RPBE on r2SCAN geometries run on reconstructed β-Si3N4(0001) without any termination, one impact of a neutral 50 eV Ar atom, incident at 75° from the normal, on a line that passes 0.98 Å from N at the top and 1.38 Å from Si 0.6 Å below the top, slab at 0 K, at the moment of the greatest force on the projectile (remark: not checked against measurements; one trajectory, not a mean) finished: potential energy relative to the slab at rest and the projectile at infinity = 8.93 eV
optB86b-vdW on r2SCAN geometries run on HfC (space group Fm-3m), solute Co atoms, rich limits set by the pure elements or spontaneous vacancies, ignoring other compounds (remark: not checked against measurements) finished: equilibrium activation energy for diffusion by the interstitial mechanism, relative to its most stable site (Hf-rich limit) = 3.17 eV, equilibrium activation energy for diffusion by the interstitial mechanism, relative to its most stable site (C-rich limit) = 3.19 eV